The (11-20) facet of rhombohedral In5P4Sb (R3m) (6.4 Å thick film) was studied in PBEsol, where its E_vac − E_VBM equals 5.08 eV.

monoclinic Cs2Mg2Br3I3 (Pm) was studied in PBE0@PBE, where its calculated energy gap equals 5.35 eV.

Measurements on Al2O3 (phase not stated) find a formation enthalpy of -1676 kJ/mol (298.15 K). Al2O3 (Pbcn) was studied in PBEsol (remark: doubtful: it includes the strain energy of another functional's geometry), where its E_form equals -3.02 eV atom⁻¹.

Experimentally, ZrO2 (monoclinic, P21/c) has a mean surface energy of 2.9 J/m² (surface enthalpy, hydrated surface, averaged over facets, calorimetry on nanoparticles). The (010) facet of monoclinic zirconium oxide (P2_1/c) (7.8 Å thick film) was studied in rigid-ion Morse (force field), where its surface energy equals 3.83 J m⁻².

Neutral V_Al (site 6 of 6) in trigonal Al3N2P (P3m1) (supercell size: 36 atoms, reference: pure elements) was studied in LDA (remark: doubtful: it includes the strain energy of another functional's geometry), where its energy of formation equals 0.53 eV.

As measured, SnS2 (berndtite, P-3m1) has a formation enthalpy of -40 kcal/mol. Within MACE-MPA-0 (machine-learned potential), 4H-stannic sulfide (remark: doubtful: it includes the strain energy of another functional's geometry) is found to have an E_form of -0.38 eV atom⁻¹.

Within HSE06@PBE, a sheet of WSSe (Cm) (3 layers) (remark: doubtful) is found to have an electron affinity of 3.60 eV.

Within PBE+D3, the (11-20) facet of rhombohedral Al5PAs4 (R3m) (8.0 Å thick film) is found to have an electron affinity of 4.35 eV.

Neutral V_C (site 6 of 7) in monoclinic tungsten molybdenum carbide W5Mo2C7 (Cm) (supercell size: 42 atoms) was studied in r2SCAN+D3(BJ), where its D(E) averaged from about 0.4 eV below to about 0.4 eV above EF equals 0.184 states/eV per atom.

Within PBEsol, neutral Al_Ni in tetragonal Ni4CuAl5 intermetallic (P4/m) (supercell size: 30 atoms) is found to have a D(E) averaged from about 0.4 eV below to about 0.4 eV above EF of 0.281 states/eV per atom.

Cu_Ni in orthorhombic PdNiGeSi (Pmc2_1) (1 of 8 replaced) was studied in r2SCAN, where its D(E) averaged from about 0.4 eV below to about 0.4 eV above EF equals 0.276 states/eV per atom.

Neutral V_Sn (site 1 of 2) in rhombohedral cadmium zinc tin oxide CdZnSn2O6 (R3) (supercell size: 40 atoms) was studied in PBE, where its mean outward displacement of first-shell atoms from the defect site equals 0.218 Å and its largest host-atom relaxation distance equals 0.353 Å.